With r2SCAN, we obtain for Hf2MoTl (P4/mmm) a ΔH_f of -0.12 eV/atom.

Calculations on Zr8C4O3 (R-3m) with LDA yield a ΔH_f of -1.80 eV/atom.

With r²SCAN+rVV10, we obtain for In2SbP (I-42d) a ΔH_f of -0.25 eV/atom.

With r²SCAN+rVV10, we obtain for Tm2SnTe (I4_1/amd) a ΔH_f of -1.20 eV/atom.

Calculations on Ag8ScAl7O16 (P1) with r2SCAN yield a ΔH_f of -2.11 eV/atom.

With r²SCAN+rVV10, we obtain for NaLaSe2 (R-3m) a ΔH_f of -2.02 eV/atom.

With r²SCAN+rVV10, we obtain for BaYTl2 (P4/mmm) a ΔH_f of -0.52 eV/atom.

Calculations on ScTa2C3 (C2/m) with r2SCAN yield a ΔH_f of -0.83 eV/atom.

With r²SCANh, we obtain for Zn8PdAl15O32 (C2/m) a ΔH_f of -2.79 eV/atom.

With HSE06, we obtain for Li2MgZnN2 (P-4m2) a ΔH_f of -0.48 eV/atom.

With r2SCAN, we obtain for cubic MoC (Fm-3m) (NSP calculation) a ΔH_f of 0.16 eV/atom. Experimentally, MoC (phase not stated) has a formation enthalpy of -2 kcal/mol (298 K).

With r²SCANh, we obtain for Mg18Hg17AlS36 (C2) a ΔH_f of -0.97 eV/atom.

Calculations on HeTi6Si12 (C222) (NSP calculation) with r2SCAN yield a ΔH_f of -0.23 eV/atom.

Calculations on K2BeO2 (P2_1/c) with r2SCAN yield a ΔH_f of -2.01 eV/atom.

With r2SCAN, we obtain for otavite (CdCO3) (R-3c) a ΔH_f of -1.51 eV/atom. As measured, it has a formation enthalpy of -747 kJ/mol (G0_1, 298 K).

Calculations on Tl2Ba3O6 (I4/mmm) with r²SCAN+rVV10 yield a ΔH_f of -2.01 eV/atom.

With HSE06, we obtain for YAg4Ir3(SO4)8 (C2/m) a ΔH_f of -1.25 eV/atom.

Calculations on 9R-BaMnO3 (R-3m) with r2SCAN yield a ΔH_f of -2.62 eV/atom.

Calculations on SrWN3 (P21/c) with r²SCAN+rVV10 yield a ΔH_f of -0.83 eV/atom.

With HSE06, we obtain for Cu4Te3S (Pmn2_1) a ΔH_f of -0.13 eV/atom.

With r2SCAN, we obtain for HfNi3Ge2 (C2/m) (NSP calculation) a ΔH_f of -0.49 eV/atom.

Calculations on Ba2AgO3 (Cmcm) with r2SCAN yield a ΔH_f of -2.05 eV/atom.

Calculations on Sr3Cu2O6 (I4/mmm) with r2SCAN yield a ΔH_f of -1.98 eV/atom.

With r²SCAN+rVV10, we obtain for Pb4Sb2Te2S5 (R-3m) a ΔH_f of -0.48 eV/atom.